First-principles data

formula, space group, theory, remark, result
Ba4PI2Br3, Cm, r2SCAN meta-GGA, -, I–neighbour distance averaged over the 3 closest atoms 3.485 Å; Br–neighbour distance averaged over the 3 closest atoms 3.283 Å
Bi4Se4I3Cl, Cm, r2SCAN+D3(BJ), -, I–neighbour distance averaged over the 3 closest atoms 3.241 Å; Cl–neighbour distance averaged over the 3 closest atoms 2.944 Å
Li2TeI3Br3, No. 8, HSE06+D3, -, I–neighbour distance averaged over the 3 closest atoms 2.963 Å; Br–neighbour distance averaged over the 3 closest atoms 2.740 Å
Pb4Br4ICl3, No. 8, r2SCAN+rVV10, -, I–neighbour distance averaged over the 3 closest atoms 3.187 Å; Cl–neighbour distance averaged over the 3 closest atoms 2.940 Å
Bi2P2Te4IBr3, Cm, r2SCAN+D3(BJ), -, I–neighbour distance averaged over the 3 closest atoms 3.233 Å; Br–neighbour distance averaged over the 3 closest atoms 3.071 Å
Mg2V2I3Br5, No. 8, r2SCAN+D3(BJ), not the ground state, I–neighbour distance averaged over the 3 closest atoms 2.840 Å; Br–neighbour distance averaged over the 3 closest atoms 2.677 Å
Bi4Se4IBr2Cl, No. 8, r2SCAN+D3(BJ), -, I–neighbour distance averaged over the 3 closest atoms 3.237 Å; Cl–neighbour distance averaged over the 3 closest atoms 2.975 Å
Ba4SbI5, No. 12, r2SCAN meta-GGA, -, I–neighbour distance averaged over the 3 closest atoms 3.524 Å